Calculated properties

At the ωB97M-V//r²SCAN+rVV10 level, the reaction O-H* + CrO2Cl2 → O-CrO2Cl* + HCl (first ligand exchange) on hydroxylated α-cristobalite SiO2(101) with 4.9 single silanols per nm² (1.63 nm² surface cell) (remark: not checked against measurements) shows a binding energy before reaction (negative if bound) of -0.41 eV, an energy of reaction between isolated reactants and isolated products of -0.01 eV, an E_rxn with the gaseous product still adsorbed, relative to the separated reactants of -0.24 eV and a ΔE_des of the gaseous product of 0.23 eV.